With LAK + Landauer transport, we obtain for Cl in bcc Mo (at the Σ7 (321)[-111] STGB) (interstitial site, solute coverage 5.38 atoms/nm²) (remark: the same calculation in r2SCAN missed its lab check on pure metals' clean boundaries; the solute changed the boundary's structure; may not be converged) a solute-induced increase in specific grain boundary resistance of 0.391 fΩ m², a specific resistance (resistance × area) of 1.19 fΩ m², an average reflection probability R of 57.8 % and an area-normalised Landauer conductance, G/A of 0.4841 ×10¹⁵ S/m².
With r²SCAN + Landauer transport, we obtain for interstitial C at the asymmetric 35.4° grain boundary (1 -4 1)/(-11 -4 5) (Σ27) in fcc Cu (site ranked 3 of 65 from the most stable by a learned potential, 1.23 solute atoms per nm²) (remark: this method missed its lab check on pure metals' clean boundaries) a solute-induced increase in specific grain boundary resistance of 0.104 fΩ m², a specific resistance (resistance × area) of 0.271 fΩ m², an average reflection probability R of 23.5 % and an area-normalised Landauer conductance, G/A of 0.8653 ×10¹⁵ S/m².
Calculations on C interstitial at the asymmetric 86° (8 -9 1 5)/(4 -3 -1 -15) grain boundary in hcp Ru (site at rank 62 of 84 in descending stability according to a machine-learned interatomic potential, solute atoms per area 0.97 nm⁻²) with LAK + Landauer transport (remark: the same calculation in r2SCAN missed its lab check on pure metals' clean boundaries) yield a solute-induced increase in specific grain boundary resistance of 0.029 fΩ m², a specific resistance (resistance × area) of 0.851 fΩ m², a 1 − T̄ for electrons incident from the (8 -9 1 5) grain (T̄ = mean transmission probability) of 55.4 %, a 1 − T̄ for electrons incident from the (4 -3 -1 -15) grain (T̄ = mean transmission probability) of 61.2 % and an area-normalised Landauer conductance, G/A of 0.6855 ×10¹⁵ S/m².